Q: What does SevenNet-l3i5 (machine-learned potential) give for Ba2O8I3Br [No. 5] (remark: doubtful: the cell is unstable against strain in DFT)?
A: The Voigt–Reuss–Hill shear modulus is 9.23 GPa, the E_VRH is 23.89 GPa, the ν_VRH is 0.294, the longitudinal acoustic velocity (polycrystalline average) is 2.680 km/s, the polycrystalline transverse sound velocity is 1.448 km/s and the θD^el is 168.6 K.

Q: What does EAM (force field) give for Ti2Ag3 [No. 12]?
A: The Voigt–Reuss–Hill shear modulus is 30.65 GPa, the E_VRH is 84.20 GPa, the ν_VRH is 0.373, the longitudinal acoustic velocity (polycrystalline average) is 4.373 km/s, the polycrystalline transverse sound velocity is 1.966 km/s and the θD^el is 254.0 K.

Q: What does PET-OMAD-S (machine-learned potential) give for Ti3Ge [No. 221]?
A: The Voigt–Reuss–Hill shear modulus is 30.12 GPa, the E_VRH is 83.20 GPa, the elastic constant C11 is 130.8 GPa, the elastic constant C12 is 109.9 GPa, the elastic constant C13 is 110.0 GPa and the elastic constant C33 is 130.6 GPa.

Q: What does MACE-MPA-0 (machine-learned potential) give for Nb3WMo4 [No. 123]?
A: The Voigt–Reuss–Hill shear modulus is 92.12 GPa, the E_VRH is 249.0 GPa, the elastic constant C11 is 507.6 GPa, the elastic constant C12 is 162.4 GPa, the elastic constant C13 is 165.5 GPa and the elastic constant C33 is 513.6 GPa.

Task: estimate the SevenNet-l3i5 (machine-learned potential) result for ScPt2Ni [No. 123].
Answer: Voigt–Reuss–Hill shear modulus 68.34 GPa, E_VRH 183.1 GPa, elastic constant C11 262.1 GPa, elastic constant C12 157.6 GPa, elastic constant C13 150.7 GPa and elastic constant C33 267.0 GPa

Task: estimate the SevenNet-0 (machine-learned potential) result for Sr2BiH2 [No. 139] (remark: doubtful: it relaxed to a cell whose proportions differ from the given one's by over 8%).
Answer: Voigt–Reuss–Hill shear modulus 17.45 GPa, E_VRH 44.44 GPa, elastic constant C11 56.59 GPa, elastic constant C12 28.22 GPa, elastic constant C13 21.84 GPa and elastic constant C33 42.41 GPa

Task: estimate the MACE-MPA-0 (machine-learned potential) result for BaCa2LaCu [P4/mmm].
Answer: Voigt–Reuss–Hill shear modulus 10.85 GPa, E_VRH 27.79 GPa, elastic constant C11 35.04 GPa, elastic constant C12 11.79 GPa, elastic constant C13 14.08 GPa and elastic constant C33 40.62 GPa

Q: What does r²SCAN give for half-Heusler TiPtGe [No. 216]?
A: The Voigt–Reuss–Hill shear modulus is 67.46 GPa, the E_VRH is 178.5 GPa, the elastic constant C11 is 227.6 GPa, the elastic constant C12 is 138.2 GPa, the elastic constant C44 is 88.96 GPa and the ν_VRH is 0.323.

Task: estimate the MACE-MPA-0+D3(BJ) (machine-learned potential) result for NaIrTe2 [No. 194].
Answer: Voigt–Reuss–Hill shear modulus 19.04 GPa, E_VRH 50.06 GPa, elastic constant C11 102.3 GPa, elastic constant C12 46.18 GPa, elastic constant C13 23.10 GPa and elastic constant C33 50.48 GPa

Task: estimate the PET-MAD-S 1.6 (machine-learned potential) result for Cd3ZnSe3Te [No. 6].
Answer: Voigt–Reuss–Hill shear modulus 16.58 GPa, E_VRH 44.52 GPa, ν_VRH 0.343, longitudinal acoustic velocity (polycrystalline average) 3.537 km/s, polycrystalline transverse sound velocity 1.730 km/s and θD^el 188.8 K

Q: What does PET-OMAD-S (machine-learned potential) give for K2CaPbBr6 [R3]?
A: The Voigt–Reuss–Hill shear modulus is 8.71 GPa, the E_VRH is 22.89 GPa, the elastic constant C11 is 33.17 GPa, the elastic constant C12 is 18.38 GPa, the elastic constant C13 is 14.14 GPa and the elastic constant C33 is 26.85 GPa.

Task: estimate the HSE result for Mn3Ga2Al [No. 65] (remark: doubtful).
Answer: Voigt–Reuss–Hill shear modulus 39.33 GPa, E_VRH 98.28 GPa, ν_VRH 0.249, longitudinal acoustic velocity (polycrystalline average) 4.548 km/s, polycrystalline transverse sound velocity 2.628 km/s and θD^el 344.0 K